DFT results

reaction Ru(dmpd)2* → Ru(CH3C(CH2)CHC(CH2)CH2)(dmpd)* + H* on Ru(10-15), dmpd: 2,4-dimethylpentadienyl
functional: rev-vdW-DF2
C-H distance in the transition state (breaking bond): 1.44 Å
magnitude of the transition state's imaginary frequency (rigid slab): 829 cm-1
net Bader charge on the adsorbate in the transition state: -0.87 e
zero-point correction to the forward barrier: -0.10 eV